Compound  Symmetry  Case  Functional  Result
anti-Ruddlesden–Popper Ba4As2O  I4/mmm, #139  -  GLLB-SC  electron band mass 0.31 m_e
GaTe  -  sheet, +1% uniaxial strain in its plane, at right angles to a shortest lattice vector  DFT (PBEsol)  hole effective mass (harmonic mean over directions) 0.322 m_e; energy relative to the unstrained structure 0.339 meV/atom; σ_2D (uniaxial, tensile positive) 0.358 N/m
ordered WS0.25Se1.75  P3m1, #156  ε_biax = -1% in the (0001) plane  HSE06@PBE  calculated bandgap 1.2 eV
Ru2CuAl  Pmn21, #31  +4.5% biaxial (001) strain at constant perpendicular cell length  DFT (PBEsol)  density of states N(E) averaged over approximately E_F ± 0.2 eV 1.025 states/eV per atom; energy relative to the unstrained structure 72.93 meV/atom; mean in-plane normal stress in the tension-positive convention 17.94 GPa